- 1,3-CHD/Mo(110), chd: 1,3-cyclohexadiene: detailed balance with unit sticking on r²SCAN+rVV10//rev-vdW-DF2 (remark: the same calculation in rev-vdW-DF2 missed its lab check on binding energies) common logarithm of the desorption rate coefficient k_des in s⁻¹ at 200 °C -14.8, common logarithm of the desorption rate coefficient k_des in s⁻¹ at 300 °C -9.1, common logarithm of the desorption rate coefficient k_des in s⁻¹ at 400 °C -5.1